Computed values

Within r²SCAN, the (101) facet of MoSi2-type OsAl₂ (8.9 Å thick) is found to have a work function of 4.46 eV.
A (001) slab of ordered Ba₀.₅Sr₀.₅ (approximately 10 Å thick, with Eu on the outermost Sr sites) was studied in r²SCAN, where its work function equals 2.40 eV.
The (010) surface of RuRh2Co2Al5 (space group Cm) (6.2 Å film) was studied in GAM, where its work function equals 4.62 eV.
Within GGA-PBEsol, the (110) facet of RhCo₃ (space group P4/mmm) (3.6 Å thick) is found to have a work function of 4.83 eV.
Within AM05, the (11-20) facet of SrPtZn (space group P6₃/mmc) (6.5 Å thick) is found to have a work function of 2.53 eV.
A (100) slab of Co₂PtSi₂ (film thickness ~13 Å, plane indexed on the ordered lattice, Ir replacing the outermost Co atoms) was studied in GGA-PBEsol, where its work function equals 4.96 eV.
Within HSE, the (100) surface of In2AlSb3 (space group Pmmn) (12.5 Å film) is found to have a work function of 4.24 eV.
Within LDA, the (0001) facet of Mo₃InS₃ (space group P6₃/m) (11.1 Å thick) (remark: doubtful: the cells may differ in a second way, such as a distortion that only some of them made, so their differences needn't come from the stated change) is found to have a work function of 4.82 eV.
A (010) slab of W₂Ga₂Al₇ (film thickness ~12 Å, plane indexed on the ordered lattice, Cd replacing the outermost Ga atoms) was studied in BEEF-vdW, where its work function equals 3.79 eV.
Within HSE, the (110) facet of La₄Pd₂Sn₅ (space group C2/m) (4.3 Å thick) is found to have a work function of 3.63 eV.
Within MS0, the (100) surface of MoCr4 (space group I4/m) (9.7 Å film) is found to have a work function of 4.26 eV.
The (10-11) facet of Ti₇Ni₆ (space group R-3m) (12.3 Å thick) was studied in r²SCAN, where its work function equals 3.97 eV.